ZrO2(001) (monoclinic, hydroxylated, 7.5 bridging OH/nm²), band of the antisymmetric Zr-O stretch of O bonded to Hf and two Zr (mixed with the skeletal bend at Hf bonded to three Cl and three O; one mode per cell) at the reacting site after the step O-H* + HfCl4 → O-HfCl3* + HCl, 1.1 nm² cell; rev-vdW-DF2 (remark: such values missed their lab check in r2SCAN+rVV10; the product may have lower forms; less sure, as it couples to atoms that were held); harmonic frequency ω: 552 cm⁻¹